First-principles data

As1 In4 P1 Sb2 [Aem2] by vdW-DF2 (remark: doubtful: it includes the strain energy of another functional's geometry) → formation energy -0.1 eV/atom